Computed values

| compound | case | method | normal component of the HCl kinetic energy after 40.3 fs [eV] | normal component of the HCl kinetic energy after 85.3 fs [eV] | normal component of the HCl kinetic energy after 142.3 fs [eV] |
|---|---|---|---|---|---|
| hydroxylated monoclinic HfO2(-111), with 2.3 terminal OH and 2.3 bridging OH per nm², then modified (added HCl: 6.1 per nm²) | recoil ejection of HCl from the surface, kick along the outward normal to the group HCl as a whole, which has no covalent bonds to the surface and whose Cl is outermost, 1.31 nm² cell at 0 K, one trajectory after a recoil of 0.3374 eV | r²SCAN molecular dynamics | 0.27 | 0.18 | 0.12 |